| crystal | symmetry | functional | mean phonon Γ/ω (HSE06, 300 K) [%] |
|---|---|---|---|
| Ag6(TeO6)(O2) | R-3, #148 | Boltzmann equation in the hybrid HSE06 | 10.3 |